Relaxed structures from a DFT study of the etch step *Ga + *AsH2 + HF(g) → *Ga-F + AsH3(g) (HF turning AsH2 into AsH3, with its F going to Ga; once the site has reacted with 2 HF) on bare In0.5Ga0.5As(110)

They can include metastable forms, forms that only their symmetry keeps from distorting, and reference structures, such as a clean host or a free molecule. Many lattices were held, and may come from another functional. Learned potentials proposed many of the starting structures, and made any amorphous part.

A slab (30 As, 3 F, 15 Ga, 3 H and 15 In atoms), relaxed in r2SCAN+rVV10 with the first 24 atoms held:
66
Lattice="10.1604 0 0 -0.0606 14.3474 0 0 0 25" pbc="T T F"
As 9.29 2.441 6
As 2.495 7.223 6.001
As 5.863 12.005 6.002
As 2.868 0.101 6.187
As 6.235 4.884 6.186
As 9.6 9.665 6.185
In 0.324 0.246 6.726
In 3.692 5.027 6.726
In 7.057 9.808 6.729
Ga 7.025 2.679 6.833
Ga 0.23 7.46 6.834
Ga 3.598 12.243 6.835
As 5.894 1.146 8.337
In 0.028 3.471 8.277
As 9.26 5.927 8.338
In 3.393 8.253 8.278
As 2.467 10.711 8.339
In 6.761 13.036 8.279
Ga 3.418 1.101 8.382
Ga 6.785 5.884 8.382
Ga -0.008 10.668 8.379
As 2.648 3.445 8.492
As 6.013 8.226 8.495
As 9.381 13.01 8.493
As 5.929 4.765 10.41
As 9.29 9.526 10.442
As 2.477 14.305 10.412
As 9.438 2.233 10.498
In 6.802 2.304 10.543
Ga 3.455 4.719 10.453
In 0.045 7.044 10.524
As 2.672 7.062 10.535
Ga 6.8 9.498 10.492
In 3.423 11.853 10.496
Ga 0.007 14.231 10.487
As 6.049 11.881 10.57
Ga 0.276 3.442 12.376
As 2.686 3.552 12.449
As 5.904 8.287 12.456
As 9.25 13.134 12.493
In 6.821 5.822 12.645
Ga 3.435 8.203 12.616
As 2.625 10.546 12.628
In 3.413 1.012 12.657
As 6.047 1.078 12.728
As 9.453 5.693 12.686
In -0.01 10.652 12.685
Ga 6.775 13.045 12.684
F 10.112 2.2 13.806
Ga 0.323 7.364 14.131
Ga 3.678 12.123 14.132
In 7.015 9.793 14.238
In 0.317 0.042 14.446
In 3.684 5.028 14.386
Ga 5.827 2.636 14.619
As 2.639 7.386 14.821
As 6.012 12.118 14.838
As 9.485 9.416 14.948
As 6.229 4.951 15.027
As 2.782 14.198 14.964
F 4.029 2.726 15.172
F 6.187 1.582 16.276
H 7.13 1.109 16.398
As 8.836 0.326 16.479
H 8.759 13.272 17.023
H 9.74 0.907 17.536

A slab (30 As, 3 F, 15 Ga, 3 H and 15 In atoms), relaxed in r2SCAN+rVV10 with the first 24 atoms held:
66
Lattice="10.1604 0 0 -0.0606 14.3474 0 0 0 25" pbc="T T F"
As 9.29 2.441 6
As 2.495 7.223 6.001
As 5.863 12.005 6.002
As 2.868 0.101 6.187
As 6.235 4.884 6.186
As 9.6 9.665 6.185
In 0.324 0.246 6.726
In 3.692 5.027 6.726
In 7.057 9.808 6.729
Ga 7.025 2.679 6.833
Ga 0.23 7.46 6.834
Ga 3.598 12.243 6.835
As 5.894 1.146 8.337
In 0.028 3.471 8.277
As 9.26 5.927 8.338
In 3.393 8.253 8.278
As 2.467 10.711 8.339
In 6.761 13.036 8.279
Ga 3.418 1.101 8.382
Ga 6.785 5.884 8.382
Ga -0.008 10.668 8.379
As 2.648 3.445 8.492
As 6.013 8.226 8.495
As 9.381 13.01 8.493
As 5.927 4.76 10.404
As 9.288 9.518 10.438
As 2.49 14.309 10.425
As 9.436 2.233 10.497
Ga 3.453 4.721 10.454
In 0.046 7.035 10.528
As 2.672 7.066 10.537
Ga 6.795 9.5 10.495
In 3.426 11.852 10.495
Ga 0.018 14.241 10.47
In 6.795 2.296 10.551
As 6.052 11.889 10.576
Ga 0.276 3.437 12.376
As 5.901 8.274 12.449
As 9.22 13.108 12.448
As 2.683 3.56 12.452
In 3.483 1.05 12.64
Ga 3.433 8.197 12.627
As 2.633 10.552 12.634
As 9.444 5.684 12.687
In 6.806 5.797 12.653
In -0.004 10.632 12.679
Ga 6.738 13.094 12.69
As 6.095 1.134 12.78
F 10.116 2.157 13.809
Ga 0.323 7.352 14.131
Ga 3.694 12.128 14.136
In 7.012 9.784 14.223
In 0.432 0.015 14.262
In 3.703 5.002 14.407
Ga 5.86 2.617 14.802
As 2.635 7.368 14.823
As 6.024 12.113 14.84
As 9.481 9.411 14.943
As 6.237 4.974 15.042
As 2.829 14.227 14.966
F 3.995 2.789 15.204
F 6.305 1.585 16.223
As 9.062 0 16.53
H 7.67 0.599 16.575
H 8.804 12.964 17.07
H 9.729 0.623 17.722

A slab (30 As, 3 F, 15 Ga, 3 H and 15 In atoms), relaxed in r2SCAN+rVV10 with the first 24 atoms held:
66
Lattice="10.1604 0 0 -0.0606 14.3474 0 0 0 25" pbc="T T F"
As 9.29 2.441 6
As 2.495 7.223 6.001
As 5.863 12.005 6.002
As 2.868 0.101 6.187
As 6.235 4.884 6.186
As 9.6 9.665 6.185
In 0.324 0.246 6.726
In 3.692 5.027 6.726
In 7.057 9.808 6.729
Ga 7.025 2.679 6.833
Ga 0.23 7.46 6.834
Ga 3.598 12.243 6.835
As 5.894 1.146 8.337
In 0.028 3.471 8.277
As 9.26 5.927 8.338
In 3.393 8.253 8.278
As 2.467 10.711 8.339
In 6.761 13.036 8.279
Ga 3.418 1.101 8.382
Ga 6.785 5.884 8.382
Ga -0.008 10.668 8.379
As 2.648 3.445 8.492
As 6.013 8.226 8.495
As 9.381 13.01 8.493
As 5.946 4.779 10.427
As 9.292 9.536 10.445
As 2.482 14.326 10.435
As 9.443 2.244 10.494
In 6.806 2.312 10.519
Ga 3.479 4.718 10.464
In 0.033 7.058 10.523
As 2.665 7.062 10.541
Ga 6.805 9.466 10.497
As 6.036 11.831 10.536
In 3.413 11.868 10.493
Ga 0.012 14.235 10.491
Ga 0.283 3.51 12.334
As 2.695 3.544 12.483
As 5.913 8.272 12.484
As 9.221 13.12 12.475
As 6.031 1.02 12.632
Ga 3.442 8.247 12.596
As 2.628 10.593 12.645
Ga 6.748 13.025 12.603
In 3.408 1.006 12.712
As 9.436 5.728 12.7
In 6.792 5.779 12.724
In -0.006 10.658 12.69
F 10.116 2.295 13.764
Ga 0.332 7.393 14.143
In 6.991 9.834 14.25
Ga 3.635 12.192 14.181
In 3.712 5.093 14.329
In 0.174 0.117 14.436
Ga 6.415 2.301 14.691
As 2.668 7.428 14.802
As 5.997 12.181 14.808
As 6.177 4.702 15.047
As 9.475 9.442 14.957
As 2.64 14.252 15.025
F 5.121 1.625 15.828
As 8.37 1.21 15.87
H 9.037 2.239 16.742
H 7.803 0.343 16.956
H 5.574 1.861 17.303
F 6.043 2.061 18.105

A slab (30 As, 3 F, 15 Ga, 3 H and 15 In atoms), relaxed in r2SCAN+rVV10 with the first 24 atoms held:
66
Lattice="10.1604 0 0 -0.0606 14.3474 0 0 0 25" pbc="T T F"
As 9.29 2.441 6
As 2.495 7.223 6.001
As 5.863 12.005 6.002
As 2.868 0.101 6.187
As 6.235 4.884 6.186
As 9.6 9.665 6.185
In 0.324 0.246 6.726
In 3.692 5.027 6.726
In 7.057 9.808 6.729
Ga 7.025 2.679 6.833
Ga 0.23 7.46 6.834
Ga 3.598 12.243 6.835
As 5.894 1.146 8.337
In 0.028 3.471 8.277
As 9.26 5.927 8.338
In 3.393 8.253 8.278
As 2.467 10.711 8.339
In 6.761 13.036 8.279
Ga 3.418 1.101 8.382
Ga 6.785 5.884 8.382
Ga -0.008 10.668 8.379
As 2.648 3.445 8.492
As 6.013 8.226 8.495
As 9.381 13.01 8.493
As 5.934 4.773 10.423
As 9.291 9.535 10.434
As 2.484 14.306 10.408
As 9.436 2.236 10.495
In 6.8 2.309 10.515
Ga 3.466 4.709 10.464
In 0.026 7.062 10.521
As 2.66 7.056 10.539
Ga 6.802 9.475 10.494
In 3.439 11.856 10.493
Ga 0.022 14.228 10.509
As 6.063 11.849 10.554
Ga 0.262 3.545 12.302
As 2.664 3.506 12.466
As 5.909 8.277 12.475
As 9.279 13.171 12.538
As 6.024 1.012 12.617
Ga 3.438 8.261 12.58
As 2.64 10.602 12.648
Ga 6.808 13.026 12.647
In 3.383 0.953 12.687
As 9.4 5.742 12.694
In 6.747 5.781 12.725
In -0.006 10.673 12.661
F 10.079 2.421 13.862
Ga 0.316 7.409 14.116
In 7.026 9.815 14.235
Ga 3.754 12.154 14.166
In 3.606 5.116 14.279
H 9.051 2.334 14.523
Ga 6.29 2.383 14.614
As 2.637 7.448 14.782
As 6.074 12.145 14.836
In 0.237 13.773 14.83
As 9.497 9.452 14.942
As 6.042 4.74 15.043
As 2.785 14.196 15.015
F 8.216 2.17 15.149
F 5.704 1.387 15.968
H 8.052 0.057 16.605
As 8.959 13.287 16.944
H 9.858 14.222 17.748

A slab (30 As, 3 F, 15 Ga, 3 H and 15 In atoms), relaxed in r2SCAN+rVV10 with the first 24 atoms held:
66
Lattice="10.1604 0 0 -0.0606 14.3474 0 0 0 25" pbc="T T F"
As 9.29 2.441 6
As 2.495 7.223 6.001
As 5.863 12.005 6.002
As 2.868 0.101 6.187
As 6.235 4.884 6.186
As 9.6 9.665 6.185
In 0.324 0.246 6.726
In 3.692 5.027 6.726
In 7.057 9.808 6.729
Ga 7.025 2.679 6.833
Ga 0.23 7.46 6.834
Ga 3.598 12.243 6.835
As 5.894 1.146 8.337
In 0.028 3.471 8.277
As 9.26 5.927 8.338
In 3.393 8.253 8.278
As 2.467 10.711 8.339
In 6.761 13.036 8.279
Ga 3.418 1.101 8.382
Ga 6.785 5.884 8.382
Ga -0.008 10.668 8.379
As 2.648 3.445 8.492
As 6.013 8.226 8.495
As 9.381 13.01 8.493
As 5.933 4.769 10.42
As 9.292 9.536 10.442
As 2.487 14.31 10.411
As 9.44 2.228 10.489
In 6.806 2.308 10.513
Ga 3.464 4.709 10.463
In 0.018 7.054 10.528
As 2.653 7.053 10.536
Ga 6.804 9.483 10.493
In 3.441 11.861 10.49
Ga 0.022 14.218 10.514
As 6.067 11.859 10.562
Ga 0.268 3.519 12.301
As 2.667 3.501 12.468
As 5.901 8.271 12.46
As 6.058 1.028 12.631
Ga 3.43 8.258 12.575
As 2.634 10.596 12.635
As 9.29 13.164 12.551
In 3.42 0.954 12.679
As 9.398 5.719 12.705
In 6.743 5.779 12.719
In -0.006 10.671 12.677
Ga 6.817 13.028 12.663
F 10.081 2.309 13.827
Ga 0.304 7.404 14.119
In 7.011 9.8 14.225
Ga 3.743 12.143 14.157
In 3.58 5.13 14.275
H 9.051 2.384 14.537
Ga 6.281 2.428 14.617
As 2.623 7.46 14.782
As 6.06 12.125 14.835
In 0.245 14.039 14.763
As 9.477 9.441 14.943
As 6.012 4.778 15.045
As 2.819 14.202 14.999
F 8.228 2.369 15.175
F 5.752 1.412 15.976
H 7.756 13.923 16.304
As 9.065 14.295 16.978
H 9.411 12.825 17.222

A slab (30 As, 3 F, 15 Ga, 3 H and 15 In atoms), relaxed in r2SCAN+rVV10 with the first 24 atoms held:
66
Lattice="10.1604 0 0 -0.0606 14.3474 0 0 0 25" pbc="T T F"
As 9.29 2.441 6
As 2.495 7.223 6.001
As 5.863 12.005 6.002
As 2.868 0.101 6.187
As 6.235 4.884 6.186
As 9.6 9.665 6.185
In 0.324 0.246 6.726
In 3.692 5.027 6.726
In 7.057 9.808 6.729
Ga 7.025 2.679 6.833
Ga 0.23 7.46 6.834
Ga 3.598 12.243 6.835
As 5.894 1.146 8.337
In 0.028 3.471 8.277
As 9.26 5.927 8.338
In 3.393 8.253 8.278
As 2.467 10.711 8.339
In 6.761 13.036 8.279
Ga 3.418 1.101 8.382
Ga 6.785 5.884 8.382
Ga -0.008 10.668 8.379
As 2.648 3.445 8.492
As 6.013 8.226 8.495
As 9.381 13.01 8.493
As 5.932 4.784 10.434
As 2.476 14.304 10.398
As 9.456 2.232 10.493
In 6.835 2.335 10.473
Ga 3.459 4.725 10.455
In 0.014 7.036 10.545
As 2.652 7.066 10.54
Ga 6.82 9.478 10.493
As 9.306 9.534 10.458
In 3.435 11.856 10.497
Ga 0.004 14.215 10.516
As 6.065 11.852 10.558
Ga 0.237 3.423 12.414
As 2.649 3.521 12.442
As 5.897 8.297 12.479
As 6.023 0.987 12.554
Ga 3.425 8.259 12.591
Ga 6.859 13.002 12.648
As 9.317 13.174 12.573
In 3.381 0.995 12.651
As 9.412 5.682 12.715
In 6.773 5.828 12.715
As 2.634 10.603 12.651
In -0.003 10.678 12.709
F 0.007 2.095 13.745
Ga 0.289 7.361 14.147
Ga 3.716 12.192 14.152
Ga 6.502 2.575 14.267
In 3.561 5.114 14.258
In 7.021 9.816 14.256
In 0.24 0.025 14.701
As 2.622 7.445 14.792
As 6.048 12.153 14.819
As 6.01 4.76 15.042
As 9.484 9.421 14.964
As 2.801 14.264 14.959
F 7.92 2.062 15.293
H 8.992 3.262 15.58
F 9.519 4.046 15.654
H 7.927 13.729 16.414
As 9.186 14.326 17.025
H 9.79 12.932 17.208

A slab (29 As, 3 F, 15 Ga and 15 In atoms), relaxed in r2SCAN+rVV10 with the first 24 atoms held:
62
Lattice="10.1604 0 0 -0.0606 14.3474 0 0 0 25" pbc="T T F"
As 9.29 2.441 6
As 2.495 7.223 6.001
As 5.863 12.005 6.002
As 2.868 0.101 6.187
As 6.235 4.884 6.186
As 9.6 9.665 6.185
In 0.324 0.246 6.726
In 3.692 5.027 6.726
In 7.057 9.808 6.729
Ga 7.025 2.679 6.833
Ga 0.23 7.46 6.834
Ga 3.598 12.243 6.835
As 5.894 1.146 8.337
In 0.028 3.471 8.277
As 9.26 5.927 8.338
In 3.393 8.253 8.278
As 2.467 10.711 8.339
In 6.761 13.036 8.279
Ga 3.418 1.101 8.382
Ga 6.785 5.884 8.382
Ga -0.008 10.668 8.379
As 2.648 3.445 8.492
As 6.013 8.226 8.495
As 9.381 13.01 8.493
As 2.475 14.316 10.439
As 9.459 2.237 10.477
In 6.824 2.301 10.513
Ga 3.514 4.724 10.456
As 5.983 4.785 10.47
In 0.049 7.096 10.508
As 2.679 7.071 10.542
Ga 6.804 9.43 10.509
As 9.287 9.564 10.45
As 6.02 11.788 10.517
In 3.4 11.859 10.5
Ga 0.01 14.244 10.47
Ga 0.104 3.54 12.415
As 2.594 3.591 12.419
As 5.912 8.248 12.511
As 9.15 13.144 12.456
As 5.915 0.939 12.558
Ga 3.446 8.248 12.611
Ga 6.675 12.982 12.578
In 3.305 1.081 12.711
As 9.465 5.86 12.721
As 2.601 10.6 12.659
In -0.027 10.688 12.707
In 6.827 5.749 12.826
F 8.232 3.166 13.063
F 0.329 2.355 13.932
Ga 6.944 2.386 14.203
Ga 0.387 7.463 14.191
Ga 3.571 12.215 14.196
In 0.059 0.269 14.33
In 3.695 5.009 14.294
In 6.973 9.838 14.266
As 2.736 7.396 14.824
As 5.948 12.191 14.808
F 8.28 1.268 15.039
As 9.477 9.506 14.991
As 2.542 14.293 15.035
As 6.132 4.523 15.122

A slab (29 As, 3 F, 15 Ga and 15 In atoms), relaxed in r2SCAN+rVV10 with the first 24 atoms held:
62
Lattice="10.1604 0 0 -0.0606 14.3474 0 0 0 25" pbc="T T F"
As 9.29 2.441 6
As 2.495 7.223 6.001
As 5.863 12.005 6.002
As 2.868 0.101 6.187
As 6.235 4.884 6.186
As 9.6 9.665 6.185
In 0.324 0.246 6.726
In 3.692 5.027 6.726
In 7.057 9.808 6.729
Ga 7.025 2.679 6.833
Ga 0.23 7.46 6.834
Ga 3.598 12.243 6.835
As 5.894 1.146 8.337
In 0.028 3.471 8.277
As 9.26 5.927 8.338
In 3.393 8.253 8.278
As 2.467 10.711 8.339
In 6.761 13.036 8.279
Ga 3.418 1.101 8.382
Ga 6.785 5.884 8.382
Ga -0.008 10.668 8.379
As 2.648 3.445 8.492
As 6.013 8.226 8.495
As 9.381 13.01 8.493
Ga 3.515 4.734 10.444
As 5.976 4.78 10.431
As 2.48 14.317 10.436
As 9.453 2.248 10.506
In 6.811 2.308 10.513
In 0.044 7.084 10.51
As 2.677 7.072 10.542
Ga 6.808 9.426 10.511
As 9.294 9.557 10.454
As 6.023 11.783 10.514
In 3.403 11.854 10.507
Ga 0.01 14.232 10.49
Ga 0.331 3.577 12.29
As 2.735 3.57 12.451
As 5.927 8.226 12.511
As 9.172 13.122 12.468
As 6.008 0.959 12.574
Ga 3.456 8.241 12.612
Ga 6.696 12.98 12.571
In 3.388 1.03 12.705
As 9.459 5.76 12.686
As 2.625 10.602 12.678
In -0.004 10.669 12.717
In 6.818 5.718 12.766
F 0.056 2.43 13.789
Ga 0.374 7.392 14.156
Ga 3.583 12.253 14.21
In 0.044 0.318 14.317
In 6.97 9.843 14.256
In 3.806 5.016 14.358
Ga 6.607 2.059 14.669
As 2.724 7.368 14.81
As 5.968 12.203 14.811
As 2.598 0.002 15.038
As 9.474 9.435 14.965
F 8.33 1.211 15.081
As 6.277 4.496 15.054
F 5.649 1.237 15.931

A slab (29 As, 3 F, 15 Ga and 15 In atoms), relaxed in r2SCAN+rVV10 with the first 24 atoms held:
62
Lattice="10.1604 0 0 -0.0606 14.3474 0 0 0 25" pbc="T T F"
As 9.29 2.441 6
As 2.495 7.223 6.001
As 5.863 12.005 6.002
As 2.868 0.101 6.187
As 6.235 4.884 6.186
As 9.6 9.665 6.185
In 0.324 0.246 6.726
In 3.692 5.027 6.726
In 7.057 9.808 6.729
Ga 7.025 2.679 6.833
Ga 0.23 7.46 6.834
Ga 3.598 12.243 6.835
As 5.894 1.146 8.337
In 0.028 3.471 8.277
As 9.26 5.927 8.338
In 3.393 8.253 8.278
As 2.467 10.711 8.339
In 6.761 13.036 8.279
Ga 3.418 1.101 8.382
Ga 6.785 5.884 8.382
Ga -0.008 10.668 8.379
As 2.648 3.445 8.492
As 6.013 8.226 8.495
As 9.381 13.01 8.493
As 5.935 4.766 10.409
As 9.284 9.519 10.436
As 2.491 14.313 10.442
As 9.442 2.237 10.495
In 6.801 2.302 10.532
Ga 3.462 4.719 10.459
In 0.051 7.038 10.526
As 2.677 7.064 10.537
Ga 6.789 9.491 10.499
In 3.422 11.85 10.501
Ga 0.016 14.243 10.468
As 6.049 11.877 10.57
Ga 0.295 3.455 12.358
As 9.176 13.081 12.438
As 2.701 3.571 12.476
As 5.905 8.275 12.458
Ga 3.436 8.178 12.638
As 2.627 10.542 12.639
In 3.504 1.076 12.657
As 6.102 1.124 12.737
As 9.454 5.687 12.683
In 6.816 5.802 12.663
In -0.009 10.606 12.693
Ga 6.682 13.09 12.688
F -0.01 2.134 13.761
In 0.545 0.015 14.077
Ga 0.345 7.333 14.147
In 7.009 9.79 14.242
Ga 3.685 12.102 14.161
In 3.781 4.966 14.444
Ga 6.064 2.566 14.801
As 2.661 7.334 14.832
As 6.014 12.128 14.856
As 9.487 9.393 14.953
As 2.835 14.23 15.011
As 6.308 4.951 15.053
F 4.197 2.668 15.193
F 6.788 1.479 16.008
